With PET-OMAD-S (machine-learned potential), we obtain for YAuSi (Cmc21) a shear modulus (VRH average) of 43.21 GPa, an E_VRH of 112.5 GPa, a Poisson's ratio ν_H in the Hill approximation of 0.302, a speed of sound (longitudinal, polycrystalline) of 4.197 km s⁻¹, a shear sound speed (polycrystalline) of 2.235 km s⁻¹ and a Debye temperature Θ_D from the average sound velocity of 273.5 K. With PET-MAD-S 1.6 (machine-learned potential), we obtain for rhombohedral Sc4Au3In (#166) a shear modulus (VRH average) of 39.63 GPa, an E_VRH of 104.5 GPa, an elastic tensor component C11 of 151.3 GPa, an elastic tensor component C12 of 73.87 GPa, an elastic tensor component C13 of 61.58 GPa and an elastic tensor component C33 of 164.1 GPa. With PET-OMat-S+D3(BJ) (machine-learned potential), we obtain for monoclinic BiSbSTeSe (#8) a shear modulus (VRH average) of 15.82 GPa, an E_VRH of 40.68 GPa, a maximum phonon frequency at Γ (simulation cell) of 225.8 cm-1, an excess enthalpy over a mechanical mixture of Cm BiSbSTe2 and Cm BiSbSSe2 of 9.438 meV/atom and a Poisson's ratio ν_H in the Hill approximation of 0.286. With PET-MAD-S 1.6 (machine-learned potential), we obtain for orthorhombic CaIrGa4 (#51) a shear modulus (VRH average) of 44.72 GPa, an E_VRH of 112.8 GPa, a Poisson's ratio ν_H in the Hill approximation of 0.261, a speed of sound (longitudinal, polycrystalline) of 4.241 km s⁻¹, a shear sound speed (polycrystalline) of 2.412 km s⁻¹ and a Debye temperature Θ_D from the average sound velocity of 302.3 K. Calculations on tetragonal NbAu4Ag (#123) with MACE-MPA-0 (machine-learned potential) yield a shear modulus (VRH average) of 31.73 GPa, an E_VRH of 87.91 GPa, an elastic tensor component C11 of 174.8 GPa, an elastic tensor component C12 of 99.18 GPa, an elastic tensor component C13 of 111.1 GPa and an elastic tensor component C33 of 157.4 GPa. With PET-OMat-S (machine-learned potential), we obtain for tetragonal GaGe2Bi (#122) a shear modulus (VRH average) of 24.43 GPa, an E_VRH of 61.16 GPa, an elastic tensor component C11 of 61.32 GPa, an elastic tensor component C12 of 30.22 GPa, an elastic tensor component C13 of 29.58 GPa and an elastic tensor component C33 of 68.22 GPa. Calculations on trigonal Sr3Zn2Ga (#164) with MACE-MPA-0 (machine-learned potential) yield a shear modulus (VRH average) of 21.12 GPa, an E_VRH of 50.74 GPa, an elastic tensor component C11 of 57.87 GPa, an elastic tensor component C12 of 14.51 GPa, an elastic tensor component C13 of 12.63 GPa and an elastic tensor component C33 of 59.39 GPa. Calculations on tetragonal Ag2AlGaS4 (#82) with DFT (LDA) yield a shear modulus (VRH average) of 22.62 GPa, an E_VRH of 62.00 GPa, a maximum phonon frequency at Γ (simulation cell) of 434.5 cm-1, a Poisson's ratio ν_H in the Hill approximation of 0.370, a speed of sound (longitudinal, polycrystalline) of 4.937 km s⁻¹ and a shear sound speed (polycrystalline) of 2.241 km s⁻¹. With PET-OMat-S (machine-learned potential), we obtain for monoclinic MgCd3Se2Te2 (#8) a shear modulus (VRH average) of 14.43 GPa, an E_VRH of 38.53 GPa, a maximum phonon frequency at Γ (simulation cell) of 264.5 cm-1, a Poisson's ratio ν_H in the Hill approximation of 0.335, a speed of sound (longitudinal, polycrystalline) of 3.416 km s⁻¹ and a shear sound speed (polycrystalline) of 1.700 km s⁻¹. Calculations on orthorhombic V15W (#65) with PET-MAD-S 1.6 (machine-learned potential) yield a shear modulus (VRH average) of 29.99 GPa, an E_VRH of 83.63 GPa and a Poisson's ratio ν_H in the Hill approximation of 0.394. With PET-OMat-S (machine-learned potential), we obtain for trigonal Cd2SnS2Se (#156) a shear modulus (VRH average) of 24.29 GPa, an E_VRH of 63.87 GPa, an elastic tensor component C11 of 87.90 GPa, an elastic tensor component C12 of 43.24 GPa, an elastic tensor component C13 of 40.65 GPa and an elastic tensor component C33 of 93.00 GPa. Calculations on BaMoWO6 (P312) with MACE-MPA-0 (machine-learned potential) yield a shear modulus (VRH average) of 25.01 GPa, an E_VRH of 67.53 GPa, a maximum phonon frequency at Γ (simulation cell) of 724.6 cm-1, a Poisson's ratio ν_H in the Hill approximation of 0.350, a speed of sound (longitudinal, polycrystalline) of 4.348 km s⁻¹ and a shear sound speed (polycrystalline) of 2.089 km s⁻¹. Calculations on orthorhombic VW2Si6 (#21) with PET-OMAD-S (machine-learned potential) yield a shear modulus (VRH average) of 138.8 GPa, an E_VRH of 339.1 GPa, a Poisson's ratio ν_H in the Hill approximation of 0.222, a speed of sound (longitudinal, polycrystalline) of 6.835 km s⁻¹, a shear sound speed (polycrystalline) of 4.087 km s⁻¹ and a Debye temperature Θ_D from the average sound velocity of 572.1 K. With PET-MAD-S 1.6 (machine-learned potential), we obtain for cubic Ca4Po3Te (#221) a shear modulus (VRH average) of 25.95 GPa, an E_VRH of 63.62 GPa, a maximum phonon frequency at Γ (simulation cell) of 152.2 cm-1, an excess enthalpy over a mechanical mixture of Fm-3m CaPo and Fm-3m CaTe of 2.572 meV/atom, a Poisson's ratio ν_H in the Hill approximation of 0.226 and a speed of sound (longitudinal, polycrystalline) of 3.625 km s⁻¹. Calculations on tetragonal copper gallium diselenide (CuGaSe2) (#121) with DFT-PBEsol yield a shear modulus (VRH average) of 10.41 GPa, an E_VRH of 27.81 GPa, an elastic tensor component C11 of 54.28 GPa, an elastic tensor component C12 of 44.48 GPa, an elastic tensor component C13 of 11.80 GPa and an elastic tensor component C33 of 33.52 GPa. Calculations on Pb3GeSe4 (C2/m) with rVV10 yield a shear modulus (VRH average) of 13.04 GPa, an E_VRH of 33.62 GPa and a Poisson's ratio ν_H in the Hill approximation of 0.289. Calculations on orthorhombic FeCo3B4 (#36) with PET-OMat-S (machine-learned potential) yield a shear modulus (VRH average) of 151.4 GPa, an E_VRH of 387.8 GPa, a maximum phonon frequency at Γ (simulation cell) of 731.8 cm-1, an excess enthalpy over a mechanical mixture of Pnma FeB and Pnma CoB of 11.82 meV/atom, a Poisson's ratio ν_H in the Hill approximation of 0.281 and a speed of sound (longitudinal, polycrystalline) of 8.218 km s⁻¹. With GFN1-xTB (tight binding), we obtain for SnGe7Si4 (Pm) a shear modulus (VRH average) of 33.94 GPa, an E_VRH of 88.14 GPa, a Poisson's ratio ν_H in the Hill approximation of 0.298 and an empirical Vickers hardness estimate of 5.125 GPa. With PET-MAD-S 1.6 (machine-learned potential), we obtain for Fr2Te3 (Cmc21) a shear modulus (VRH average) of 5.65 GPa, an E_VRH of 14.38 GPa, a Poisson's ratio ν_H in the Hill approximation of 0.273, a speed of sound (longitudinal, polycrystalline) of 1.775 km s⁻¹, a shear sound speed (polycrystalline) of 0.992 km s⁻¹ and a Debye temperature Θ_D from the average sound velocity of 90.51 K. With DFT-PBEsol, we obtain for orthorhombic CsRbPdH2 (#63) a shear modulus (VRH average) of 6.35 GPa, an E_VRH of 16.76 GPa, a maximum phonon frequency at Γ (simulation cell) of 1698 cm-1, an excess enthalpy over a mechanical mixture of I4/mmm Cs2PdH2 and I4/mmm Rb2PdH2 of 4.760 meV/atom, a Poisson's ratio ν_H in the Hill approximation of 0.319 and a speed of sound (longitudinal, polycrystalline) of 2.313 km s⁻¹. With MACE-MPA-0 (machine-learned potential), we obtain for trigonal BaRuV2O8 (#164) a shear modulus (VRH average) of 23.40 GPa, an E_VRH of 62.65 GPa, an elastic tensor component C11 of 125.2 GPa, an elastic tensor component C12 of 72.76 GPa, an elastic tensor component C13 of 38.02 GPa and an elastic tensor component C33 of 73.17 GPa. Calculations on orthorhombic Sr7CaMg2Zn6 (#42) with MACE-MPA-0 (machine-learned potential) yield a shear modulus (VRH average) of 16.43 GPa, an E_VRH of 40.31 GPa, a maximum phonon frequency at Γ (simulation cell) of 173.9 cm-1, an excess enthalpy over a mechanical mixture of I4/mmm Sr4MgZn3 and I4/mmm Ca4MgZn3 of 3.565 meV/atom, a Poisson's ratio ν_H in the Hill approximation of 0.227 and a speed of sound (longitudinal, polycrystalline) of 3.569 km s⁻¹. With MACE-MPA-0 (machine-learned potential), we obtain for Hf2Fe2Ir4CoNi3Ga4 (Fmm2) a shear modulus (VRH average) of 62.42 GPa, an E_VRH of 169.2 GPa, a maximum phonon frequency at Γ (simulation cell) of 226.7 cm-1, an excess enthalpy over a mechanical mixture of P-4m2 HfFeIr2Co2Ga2 and P-4m2 HfFeIr2Ni2Ga2 of 1.949 meV/atom, a Poisson's ratio ν_H in the Hill approximation of 0.355 and a speed of sound (longitudinal, polycrystalline) of 4.644 km s⁻¹. With SevenNet-l3i5 (machine-learned potential), we obtain for cubic Ta4AlS8 (#216) a shear modulus (VRH average) of 33.49 GPa, an E_VRH of 88.23 GPa, an elastic tensor component C11 of 120.5 GPa, an elastic tensor component C12 of 60.36 GPa, an elastic tensor component C44 of 35.98 GPa and a Poisson's ratio ν_H in the Hill approximation of 0.317. Calculations on monoclinic PbGe3Se4 (#6) with rVV10 yield a shear modulus (VRH average) of 15.72 GPa, an E_VRH of 39.98 GPa, an excess enthalpy over a mechanical mixture of R-3m GeSe and R-3m PbSe of 20.46 meV/atom and a Poisson's ratio ν_H in the Hill approximation of 0.272. With SevenNet-l3i5+D3(BJ) (machine-learned potential), we obtain for monoclinic ZrSn2S2Se4 (#12) a shear modulus (VRH average) of 16.91 GPa, an E_VRH of 42.32 GPa and a Poisson's ratio ν_H in the Hill approximation of 0.251. With PET-OMat-S (machine-learned potential), we obtain for cubic RuCuAl (#216) a shear modulus (VRH average) of 10.29 GPa, an E_VRH of 30.18 GPa, an elastic tensor component C11 of 157.9 GPa, an elastic tensor component C12 of 144.8 GPa, an elastic tensor component C44 of 13.96 GPa and a Poisson's ratio ν_H in the Hill approximation of 0.466. Calculations on orthorhombic Ru3Rh (#44) with MACE-MPA-0 (machine-learned potential) yield a shear modulus (VRH average) of 198.0 GPa, an E_VRH of 499.3 GPa, a Poisson's ratio ν_H in the Hill approximation of 0.261, a speed of sound (longitudinal, polycrystalline) of 7.102 km s⁻¹, a shear sound speed (polycrystalline) of 4.040 km s⁻¹ and a Debye temperature Θ_D from the average sound velocity of 556.1 K. With PET-OMAD-S+D3(BJ) (machine-learned potential), we obtain for triclinic Al2In4PAs5 (#1) a shear modulus (VRH average) of 28.07 GPa, an E_VRH of 73.53 GPa, a maximum phonon frequency at Γ (simulation cell) of 408.9 cm-1, an excess enthalpy over a mechanical mixture of R3 In6PAs5 and R3 Al6PAs5 of 3.239 meV/atom, a Poisson's ratio ν_H in the Hill approximation of 0.310 and an empirical Vickers hardness estimate of 4.238 GPa. Calculations on Np4As3P (Im-3m) with MACE-MPA-0 (machine-learned potential) yield a shear modulus (VRH average) of 15.73 GPa, an E_VRH of 44.83 GPa, a maximum phonon frequency at Γ (simulation cell) of 198.9 cm-1, a Poisson's ratio ν_H in the Hill approximation of 0.425, a speed of sound (longitudinal, polycrystalline) of 3.171 km s⁻¹ and a shear sound speed (polycrystalline) of 1.146 km s⁻¹. With PET-MAD-S 1.6 (machine-learned potential), we obtain for orthorhombic Ta6Cu3Pd (#38) a shear modulus (VRH average) of 50.95 GPa, an E_VRH of 139.1 GPa, a maximum phonon frequency at Γ (simulation cell) of 204.1 cm-1, an excess enthalpy over a mechanical mixture of I4/mmm Ta3Pd2 and I4/mmm Ta3Cu2 of -13.28 meV/atom, a Poisson's ratio ν_H in the Hill approximation of 0.365 and a speed of sound (longitudinal, polycrystalline) of 4.066 km s⁻¹. With MACE-MPA-0 (machine-learned potential), we obtain for tetragonal Hf2AuSi2 (#127) a shear modulus (VRH average) of 46.86 GPa, an E_VRH of 126.0 GPa, an elastic tensor component C11 of 143.0 GPa, an elastic tensor component C12 of 125.9 GPa, an elastic tensor component C13 of 123.6 GPa and an elastic tensor component C33 of 195.9 GPa.